Computed values

At the HSE06+D3 level, hexagonal LaFBr<sub>2</sub> [P6<sub>3</sub>/mmc] (uniaxial [11-20] strain of -0.75%) shows a lattice constant a of 4.209 Å, a lattice constant c of 14.34 Å, a density of 4.825 g/cm³, a mean distance to the nearest neighbour of 2.764 Å, a shortest distance from F to its first shell of neighbours of 2.418 Å and a longest distance from F to its first shell of neighbours of 2.434 Å.
At the r2SCAN level, rhombohedral AlB<sub>3</sub>As<sub>4</sub> [R3m] (pressure: 10 GPa) shows a lattice constant a of 3.428 Å, a lattice constant c of 34.59 Å, a density of 5.083 g/cm³, a mean distance to the nearest neighbour of 2.066 Å, a shortest distance from As to its first shell of neighbours of 2.026 Å and a longest distance from As to its first shell of neighbours of 2.266 Å.
According to r2SCAN, tetragonal CdAu<sub>2</sub>SiTe<sub>4</sub> [I-42m] has a density of 7.018 g/cm³, a mean distance to the nearest neighbour of 2.642 Å, a lattice constant a of 6.327 Å, a lattice constant c of 12.35 Å and a mean distance from Au to its 4 nearest neighbours of 2.727 Å.
At the r2SCAN level, tetragonal TlHg<sub>2</sub>LiSe<sub>4</sub> [I-42m] shows an energy of formation of -0.50 eV/atom.
According to r2SCAN, trigonal HgLiKF<sub>6</sub> [P312] has a volume of 16.1 Å³/atom.
At the LC-ωPBE level, KCuAl2Se4 [I-4] shows a computed smallest direct gap of 7.400 eV, an elastic constant C11 of 82.12 GPa, an elastic constant C12 of 44.36 GPa, an elastic constant C13 of 41.23 GPa, an elastic constant C33 of 37.81 GPa and an elastic constant C44 of 14.77 GPa.
At the r2SCAN+rVV10 level, monoclinic PtCaBaO<sub>3</sub> [C2/m] (remark: doubtful) shows a mean electron mass of 0.40 m_e.
At the r2SCAN level, monoclinic ZrSrAs<sub>2</sub>O<sub>8</sub> [C2/m] (pressure: 8 GPa) shows a computed smallest direct gap of 4.402 eV.
According to HSE06, monoclinic Au<sub>2</sub>Cs<sub>6</sub>IBr<sub>3</sub> [C2] has a volume of 52.1 Å³/atom.
According to PBEsol, trigonal Ga<sub>2</sub>Cu<sub>2</sub>ScMg [P-3m1] has a lowest optical phonon at the zone centre (negative if imaginary) of 83.10 cm⁻¹.
At the r2SCAN level, CaMgAg4Se8 [I-4] (remark: doubtful: the average over energy may be far from the value at the Fermi level itself, and can even change the other way) shows a density of states within about 0.4 eV of the Fermi level of 0.292 states/eV per atom.
According to mBEEF, Al4NAs3 [Amm2] has a density of states within about 0.2 eV of the Fermi level of 0.051 states/eV per atom.